DFT results

With r2SCAN, we obtain for the lead dysprosium copper selenide PbDyCuSe3 (Pnma, no. 62) a stiffness coefficient c44 of 32.2 GPa, a stiffness coefficient c55 of 15.6 GPa and a stiffness coefficient c66 of 25.8 GPa.

Calculations on BaYAgSe2S (Cmcm) with r2SCAN+rVV10 yield a stiffness coefficient c11 of 105 GPa, a stiffness coefficient c12 of 35.6 GPa, a stiffness coefficient c13 of 29.9 GPa, a stiffness coefficient c22 of 80.4 GPa, a stiffness coefficient c23 of 34.4 GPa and a stiffness coefficient c33 of 110 GPa.